| Formula | Symmetry | System | Functional | Remark | Lowest ω_opt(Γ) (< 0 if imaginary) [cm^-1] |
|---|---|---|---|---|---|
| Ni12LaB6 | R-3m | - | DFT-r2SCAN | - | 107.0 |
| UIr3B2 | P6/mmm | - | DFT-PBEsol | - | 76.97 |
| Al5Ir2Ti | I4/mmm | - | DFT-PBEsol | - | 109.6 |
| CoRhMnHf | F-43m | - | PET-OMat-S (machine-learned potential) | - | 164.4 |
| TiZrSr2O6 | P21/c | - | rigid-ion Morse (force field) | - | 35.40 |
| ScSiO | R-3m | - | DFT-HSE06 | - | 154.2 |
| LaY2Co4Pb2 | C2/m | - | SevenNet-l3i5 (machine-learned potential) | - | 53.24 |
| AlMn4C2As | P-6m2 | in the ferromagnetic phase | DFT-HSE06 | doubtful | 72.70 |
| PdFe | R-3m | - | SevenNet-l3i5 (machine-learned potential) | - | 102.6 |
| AlVLa2O6 | P4/mmm | - | DFT-PBEsol | - | -115.3 |
| In4La3Ge2 | C2/m | - | DFT-PBEsol | - | 41.07 |
| Cu4W | I4/m | - | DFT-PBEsol | - | 135.3 |
| Ca3Sc3Ge2TaO14 | P321 | - | MACE-MPA-0 (machine-learned potential) | - | -71.47 |
| Cd2Be2SSe3 | P3m1 | - | DFT-PBEsol | - | 24.27 |
| BaNa4Y4 | I4/mmm | - | PET-OMat-S (machine-learned potential) | - | -40.63 |
| CeFe2Al3 | P6/mmm | - | DFT-PBEsol | not the ground state | 90.66 |